First-principles data

LDA gives Pb<sub>4</sub>S<sub>4</sub>SnTe(11-20) (space group R3m) (6.3 Å thick layer) (remark: doubtful: it includes the strain energy of another functional's geometry) a surface energy σ of 0.63 J m⁻². r2SCAN predicts that Li substituting for Ag in Mo7Ag (space group C2/m) (1 in 4) has a substitution energy of -0.57 eV. BLYP predicts that NO<sub>11</sub>V<sub>4</sub>W<sub>2</sub> (space group Cm) has a N(E) within ~0.4 eV of E<sub>F</sub> of 0.464 states/eV per atom, a spin polarization around the Fermi energy of 87.52 % and a maximum spin magnetic moment on a single atom of 1.635 μB. PBEsol predicts that Ba2AgAu4Sb3 (space group P-4m2) has an average volume per atom of 25.1 Å³/atom.